DFT results

DD-PBE0 on HSE06 geometries run on monoclinic HfO2 [P21/c], interstitial N next to interstitial N, charge -1, spin 1/2, about Ci symmetry, nucleus: Hf with 7 O at 2.04 to 2.28 Å and 1 N at 2.43 Å, 2.43 Å from the atom with the most spin, mean of 2 alike finished: site spin magnetisation (Voronoi-cell integration) = 0.024 electrons
r²SCAN on HSE06 geometries run on C (carbon) [Fd-3m, #227], F substitutional, charge -2, spin 1/2, about Cs symmetry, nucleus: C with 4 C at 1.53 to 1.55 Å, 3.7 Å from the atom with the most spin finished: site spin magnetisation (Voronoi-cell integration) = 0.005 electrons
r²SCAN on HSE06 geometries run on 4H-carborundum, Y replacing Si, 4H polytype, charge 0, spin 1/2, on the quasi-cubic site of Si, about Cs symmetry, nucleus: Si with 4 C at 1.86 to 1.91 Å, 1.88 Å from the atom with the most spin, mean of 3 alike finished: site spin magnetisation (Voronoi-cell integration) = -0.001 electrons
DD-PBE0 on HSE06 geometries run on zinc-blende indium monophosphide [F-43m, #216], P-site vacancy, charge 0, spin 1/2, about D2d symmetry, nucleus: P with 4 In at 2.55 to 2.57 Å, 2.57 Å from the atom with the most spin, mean of 8 alike (remark: this charge is never the stable one; a mean over unlike nuclei or directions) finished: site spin magnetisation (Voronoi-cell integration) = 0.040 electrons
r²SCAN on HSE06 geometries run on α-quartz SiO2 [P3221], Al on Si's site next to interstitial Cu, charge +1, spin 1/2, about C1 symmetry, nucleus: Cu with 3 O at 1.86 to 1.99 Å, part of the defect and with the most spin finished: site spin magnetisation (Voronoi-cell integration) = 0.683 electrons
DD-PBE0 on HSE06 geometries run on zinc-blende gallium monophosphide [F-43m, #216], interstitial P, charge 0, spin 1/2, about Cs symmetry, nucleus: Ga with 4 P at 2.33 to 2.41 Å, 2.78 Å from the atom with the most spin, mean of 2 alike finished: site spin magnetisation (Voronoi-cell integration) = 0.018 electrons
DD-PBE0 on HSE06 geometries run on bixbyite In2O3 [Ia-3], N on O's site next to interstitial F, charge -1, spin 1/2, about C1 symmetry, nucleus: In with 5 O at 2.14 to 2.29 Å and 1 N at 2.18 Å, 2.18 Å from the atom with the most spin (remark: a lower, rearranged state exists) finished: site spin magnetisation (Voronoi-cell integration) = -0.005 electrons
r²SCAN on HSE06 geometries run on sinoite (disilicon dinitride oxide), C replacing N, charge 0, spin 1/2, about C1 symmetry, nucleus: C with 3 Si at 1.80 to 1.81 Å, part of the defect and with the most spin finished: site spin magnetisation (Voronoi-cell integration) = 0.788 electrons
PBEsol on HSE06 geometries run on diamond cubic elemental silicon, complex formed by an Al substitutional and an Au substitutional, charge -1, spin 1/2, about Cs symmetry, nucleus: Si with 4 Si at 2.35 to 2.37 Å, 2.36 Å from the atom with the most spin, mean of 2 alike finished: site spin magnetisation (Voronoi-cell integration) = 0.035 electrons
r²SCAN on HSE06 geometries run on ordered Hf0.5Zr0.5O2 [Pc, #7], Ge replacing Hf, polar orthorhombic phase, Hf and Zr in alternate (001) planes, charge +1, spin 1/2, about C1 symmetry, nucleus: Hf with 7 O at 2.09 to 2.25 Å, 3.7 Å from the atom with the most spin finished: site spin magnetisation (Voronoi-cell integration) = -0.003 electrons
HSE run on beta-trisilicon tetranitride [P6_3/m, #176], complex formed by B replacing Si and P replacing Si, charge -1, spin 1/2, about C1 symmetry, nucleus: P with 4 N at 1.67 to 1.79 Å, part of the defect and with the most spin (remark: this charge is never the stable one) finished: site spin magnetisation (Voronoi-cell integration) = 0.360 electrons, net s-electron spin within the atom's projector augmented-wave sphere = 0.036 electrons, integrated p spin density inside the atomic PAW sphere = 0.135 electrons, atomic d spin population ρd (PAW sphere) = 0.072 electrons
PBEsol on HSE06 geometries run on zinc-blende Si0.5Ge0.5, complex formed by a Si-site vacancy and the H interstitial, an ordered alloy, charge -1, spin 1, about C3v symmetry, nucleus: Ge with 3 Si at 2.40 to 2.43 Å and 1 H at 2.74 Å, with the most spin, mean of 3 alike finished: site spin magnetisation (Voronoi-cell integration) = 0.222 electrons
PBEsol on HSE06 geometries run on rutile tin(IV) oxide [P4_2/mnm, #136], Al replacing Sn, charge +1, spin 1, about C1 symmetry, nucleus: Sn with 6 O at 2.06 to 2.11 Å, 3.64 Å from the atom with the most spin, mean of 2 alike (remark: not a gapped ground state in this method) finished: site spin magnetisation (Voronoi-cell integration) = -0.001 electrons
DD-PBE0 on HSE06 geometries run on hexagonal La2O3 [P-3m1], vacancy of La, charge 0, spin 1/2, about C1 symmetry, nucleus: La with 7 O at 2.28 to 2.81 Å, 4.03 Å from the atom with the most spin (remark: a lower, rearranged state exists; the state is in doubt) finished: site spin magnetisation (Voronoi-cell integration) = -0.001 electrons
DD-PBE0 on HSE06 geometries run on baddeleyite (zirconium oxide), Cu replacing Zr, charge 0, spin 1/2, about C1 symmetry, nucleus: Cu with 4 O at 1.81 to 1.89 Å, part of the defect, 3.07 Å from the atom with the most spin finished: site spin magnetisation (Voronoi-cell integration) = -0.001 electrons